Computed values

Crystal, Symmetry, Case, Theory, Remark, Result
monoclinic Ga2Al2N3As, "Cm, monoclinic", constrained to the Ga2Al2N3P lattice, r2SCAN, -, average distance from each atom to its closest neighbor 1.975 Å; mean bond length between the As site and its 4 nearest neighbours 2.259 Å
tetragonal V2PdCu, "P4/mmm, tetragonal", -, HSE06, -, elastic constant C13 132.6 GPa; elastic constant C33 316.5 GPa; elastic constant C44 112.6 GPa; Hill-averaged Poisson ratio 0.336
SnGe3S2TeSe, Cm, at 0.5 GPa, MACE-MPA-0 (machine-learned potential), -, cell volume per atom 24 A^3/atom
PtCu3, Pmm2, -, PET-OMat-S (machine-learned potential), -, cell volume per atom 13 A^3/atom
tetragonal CBr4, "I-42m, tetragonal", pressurized to 2 GPa, rVV10, -, conduction-band effective mass 0.92 m₀
PdB2F8, C2/m, -, HSE06, "doubtful: a missing or small moment may come from starting with too little spin, or none", calculated E_g^dir 2.572 eV
YZrNO2, I212121, -, HSE06, -, calculated E_g^dir 4.035 eV; directional harmonic mean hole mass ⟨1/m_h*⟩⁻¹ 0.992 m₀
trigonal BaFeRhO6, "P312, trigonal", -, BLYP, doubtful, DOS near E_F (about ±0.2 eV) 0.269 states/eV per atom; spin polarization near the Fermi level 52.93 %; maximum local spin moment 1.956 Bohr magnetons